{"compound": "hydroxylated monoclinic HfO₂ (1̄11) facet with 2.3 terminal OH and 2.3 μ-OH groups per nm²", "system": "C atom (in C5O5W; bonded to O and W; C-O 1.15 Å, C-W 1.97 Å) of the adsorbed product of the step W(CO)6 → W(CO)5* + CO, coverage 0.76 per nm²", "method": "HSE06 ΔSCF on r²SCAN+rVV10 geometries", "remark": "its lab check passed, but had no case like this; the product may have lower forms", "BE(C 1s) relative to E_vac of the surface prior to adsorption (single-line experimental calibration) [eV]": 291.78}
{"compound": "OH-terminated α-cristobalite SiO₂(101) with 4.9 OH nm⁻² as single silanols", "system": "reaction O-AlMe2* + H2O2 → O-AlMe(OOH)* + CH4 (co-reactant's ligand exchange; following O-H* + AlMe3 → O-AlMe2* + CH4; the grafted Al is bonded to one O and one OH of the surface), 1.63 nm² cell", "method": "r²SCAN+rVV10", "top of the slab's occupied states referenced to vacuum after the step once any gaseous product has left [eV]": -7.41, "lowest unoccupied energy level of the product slab with respect to vacuum, without any gaseous by-product [eV]": -2.73, "outward dipole moment change Δμ per cell after the reaction step, relative to the surface before it, excluding any gas-phase product [e Å]": -0.01}